{"formula": "Dy1 Ga2 Lu1 Zn2", "sg": "P3m1, #156", "xc": "DFT-r2SCAN", "300 K resistivity of 8-nm-wide square nanowires calculated with the r²SCAN functional [uOhm cm]": 41.4}
{"formula": "full-Heusler ScPd₂Sn", "xc": "DFT-r2SCAN", "300 K resistivity of 8-nm-wide square nanowires calculated with the r²SCAN functional [uOhm cm]": 64.3}
{"formula": "Au3 Pt1 Sn4 Y4", "sg": "P-43m, #215", "xc": "DFT-r2SCAN", "300 K resistivity of 8-nm-wide square nanowires calculated with the r²SCAN functional [uOhm cm]": 79.0}
{"formula": "B2 Mg3 O2", "sg": "R-3m, #166", "xc": "DFT-r2SCAN", "300 K resistivity of 8-nm-wide square nanowires calculated with the r²SCAN functional [uOhm cm]": 47.2}